DFT results

trigonal Pt₃Pd₂ [No. 164], in the unit cell of Pt₃Au₂ | PBEsol | density of states within about 0.2 eV of the Fermi energy: 1.960 states/eV per atom
rhombohedral ScInN₂ [No. 166], at 4 GPa | LDA | calculated Eg^dir: 2.888 eV
cubic Pt₂GeSi [No. 225], in the unit cell of Ru₂GeSi | r2SCAN | average nearest-neighbor distance ⟨dNN⟩: 2.568 Å | average Pt-site bond length (8 nearest neighbors): 2.568 Å
manganese aluminium boride MAB phase [No. 65] | r2SCAN | net spin moment: 0.2 μB per atom
HT-TiPtGe [No. 62] | PBEsol | density of states within about 0.4 eV of the Fermi energy: 0.463 states/eV per atom | isotropic shear modulus μ (Hill approximation): 82.48 GPa | Hill Young's modulus EH: 216.1 GPa | ν (Hill average): 0.310 | polycrystalline longitudinal elastic wave velocity vl: 5.126 km/s | shear sound speed (polycrystalline): 2.689 km/s
Ba2CdSe2F2 [P-4m2] | r2SCAN | E_form: -2.7 eV/atom
orthorhombic HgZnSe₂ [No. 26] | B3PW91 | calculated Eg^dir: 1.208 eV
rhombohedral CuGePTe [No. 160] | LDA (VWN) | density of states within about 0.2 eV of the Fermi energy: 0.327 states/eV per atom | average vF: 4.457 10⁵ m/s
cubic TiCu₂ [No. 227] | HSE06 (remark: doubtful: it includes the strain energy of another functional's geometry) | E_form: 0.0 eV/atom
delta-AuSn [P63/mmc], -1% uniaxial strain along [0001] | r2SCAN | frequency of the lowest Γ-point optical mode (negative values denote imaginary frequencies): 47.46 cm-1
Ti4Ag3Hg [I4/mmm] | r2SCAN | density of states within about 0.2 eV of the Fermi energy: 1.183 states/eV per atom
KBaHf2O6 [Fm-3m] | r2SCAN (remark: doubtful) | E_form: -3.2 eV/atom